Calculations on the barium strontium hafnium oxide BaSr2Hf3O9 (P-3m1) with PBEsol yield a mean electron effective mass of 0.48 electron masses.
Calculations on HfNBr (R-3m) (on the lattice of HfNCl) with LDA yield a mean electron effective mass of 0.92 electron masses.
With r2SCAN, we obtain for In2SiGeO7 (Cm) (constrained to the Y2SiGeO7 lattice) a mean electron effective mass of 0.29 electron masses.
Calculations on CuSbCl4 (P2/m) with r2SCAN yield a mean electron effective mass of 0.67 electron masses.
Calculations on the indium aluminum arsenide InAl3As4 (Pm) (at p = 0.5 GPa) with LDA yield a mean electron effective mass of 0.09 electron masses.
Calculations on 4H-silicon carbide with PBE yield a mean electron effective mass of 0.36 electron masses. In the lab, it shows an electron mass of 0.36 m_e (4H, conductivity).
Calculations on the lithium tantalum niobium oxide Li2TaNbO6 (R3) ((11-20) biaxial strain, ε = -1.5%) with vdW-DF-cx yield a mean electron effective mass of 1.01 electron masses.
Calculations on Sn3Ge3N8 (Pm) (-3% biaxial strain parallel to (001), zero out-of-plane strain) with LDA yield a mean electron effective mass of 0.22 electron masses.
With PBEsol, we obtain for ZnAu2SiS4 (I-42m) (at p = 6 GPa) a mean electron effective mass of 0.11 electron masses.
With SCAN, we obtain for HfZr2Si3C6 (P31m) (on the lattice of HfTi2Si3C6) (remark: doubtful) a mean electron effective mass of 0.25 electron masses.
With PBEsol, we obtain for GeHfO4 (Cmmm) a mean electron effective mass of 0.34 electron masses.
Calculations on the barium aluminum tin oxide BaAl2SnO6 (R32) (at p = 5 GPa) with WC (remark: doubtful: the gap is so narrow that the bands may be inverted) yield a mean electron effective mass of 0.19 electron masses.